Calculated properties

PBEsol predicts that an Al substitutional on In in Au₄Zn₃In (Pmma) (site fraction 1/4) has a mean distance from the doped site to its 14 nearest neighbours of 2.926 Å and a change in volume per atom of -1.300 %.